Computed values

formula  space group  method  volume [Å³/atom]
AsAuC2Mn4  P-6m2, No. 187  r2SCAN+rVV10  12